DFT-r2SCAN run on NdY₃S₆ (P2₁/m) finished: average on-site IFC (Nd) = 114 N/m, average on-site IFC (Y) = 136 N/m, average on-site IFC (S) = 107 N/m
DFT-r2SCAN run on Ca₂ZrSnO₆ (R3) finished: largest component of the Pockels tensor = 3.38 pm/V, maximum electro-optic figure of merit n³r = 25.9 pm/V, largest electro-optic n³r normalised to the permittivity along the field = 1.21 pm/V